| formula | system | theory | remark | result |
|---|---|---|---|---|
| ZrSSe-on-SnS2 bilayer, AbC BcA stacked, with the ZrSSe layer ordered Se-Zr-S upward | sites labeled bottom to top, uppercase for anions and lowercase for cations, strained to the same lattice parameter | rev-vdW-DF2 | not checked against measurements | potential step ΔV (upper minus lower vacuum) 126.3 mV; rigid-layer shear mode frequency 15.1 cm-1; interlayer breathing mode frequency in the rigid-layer approximation 34.2 cm-1 |
| a bilayer of boron phosphide on MoSSe (S-Mo-Se from the bottom) in AbA Ba stacking | sites lettered from the bottom, anions in capitals, strained to a common lattice | HSE06-D3(BJ) on r2SCAN+rVV10 geometries | not checked against measurements | potential step ΔV (upper minus lower vacuum) 859.6 mV |
| AbC CbA-stacked ZrSSe/ZrS2 heterobilayer with ZrSSe on top, ordered S-Zr-Se from the bottom | sites labeled bottom to top, uppercase for anions and lowercase for cations, strained to the same lattice parameter | rev-vdW-DF2 | not checked against measurements | potential step ΔV (upper minus lower vacuum) -22.6 mV |
| ZrSSe (Se-Zr-S from the bottom) on SnSe2 bilayer in AbC AbC stacking | sites labeled bottom to top, uppercase for anions and lowercase for cations, strained to the same lattice parameter | HSE06-D3(BJ) on r2SCAN+rVV10 geometries | not checked against measurements | potential step ΔV (upper minus lower vacuum) 77.7 mV |
| ZrSSe (Se-Zr-S from the bottom) on HfSe2 bilayer in AbC AbC stacking | sites labeled bottom to top, uppercase for anions and lowercase for cations, strained to the same lattice parameter | optB86b-vdW | not checked against measurements | potential step ΔV (upper minus lower vacuum) -13.4 mV; rigid-layer shear mode frequency 18.2 cm-1; interlayer breathing mode frequency in the rigid-layer approximation 32.7 cm-1 |
| bilayer of boron phosphide on WSSe (S-W-Se from the bottom) midway between AbA Bc and AbA Ca stacking | sites labeled bottom to top, uppercase for anions and lowercase for cations, strained to the same lattice parameter | rev-vdW-DF2 | not checked against measurements | potential step ΔV (upper minus lower vacuum) 824.2 mV |
| a bilayer of WSiGeN4 (N-Ge-N-W-N-Si-N from the bottom) on WSiGeN4 (N-Si-N-W-N-Ge-N from the bottom) in AbBcBbA BcCaCcB stacking | sites lettered from the bottom, anions in capitals | HSE06-D3(BJ) on r2SCAN+rVV10 geometries | not checked against measurements | potential step ΔV (upper minus lower vacuum) 92.1 mV |
| Janus WSSe homobilayer with atomic sequence Se-W-S-S-W-Se and stacking sequence AbA BcB from bottom to top | biaxially strained by -4%, stacking written from the bottom layer up, anion sites capitalized | HSE06-D3(BJ) on r2SCAN+rVV10 geometries | not checked against measurements | potential step ΔV (upper minus lower vacuum) -46.8 mV |
| a bilayer of SnSSe (Se-Sn-S from the bottom) on PtSe2 in AbC CbA stacking | sites lettered from the bottom, anions in capitals, strained to a common lattice | HSE06-D3(BJ) on r2SCAN+rVV10 geometries | not checked against measurements | potential step ΔV (upper minus lower vacuum) -282.2 mV |
| bilayer of GaSe-type GaInSe2 (Se-In-Ga-Se from the bottom) on SnSe2 midway between AbC AccA and AbC BaaB stacking | sites labeled bottom to top, uppercase for anions and lowercase for cations, strained to the same lattice parameter | optB86b-vdW | not checked against measurements | potential step ΔV (upper minus lower vacuum) 285.1 mV |
| parallel-stacked MgBr2 (top)/HfSe2 (bottom) bilayer in the AbC AbC configuration | sites labeled bottom to top, uppercase for anions and lowercase for cations, strained to the same lattice parameter | HSE06-D3(BJ) on r2SCAN+rVV10 geometries | not checked against measurements | potential step ΔV (upper minus lower vacuum) 87.2 mV |
| bilayer of ZrSSe (S-Zr-Se from the bottom) on GaSe midway between AbbA BcA and AbbA CaB stacking | sites labeled bottom to top, uppercase for anions and lowercase for cations, strained to the same lattice parameter | HSE06-D3(BJ) on r2SCAN+rVV10 geometries | not checked against measurements | potential step ΔV (upper minus lower vacuum) -76.0 mV |
| WSe2, 6 layers, AbA CaC AbA BcB AbA BcB stacking | site order: bottom to top, uppercase = anion | HSE06-D3(BJ) on r2SCAN+rVV10 geometries | not checked against measurements | potential step ΔV (upper minus lower vacuum) -46.3 mV; vertical 2D polarization (up is positive) -0.410 pC/m |
| bilayer of GaSe-type GaInTe2 (Te-Ga-In-Te from the bottom) in AbbA BccB stacking | site order: bottom to top, uppercase = anion | HSE06-D3(BJ) on r2SCAN+rVV10 geometries | not checked against measurements | potential step ΔV (upper minus lower vacuum) -268.7 mV |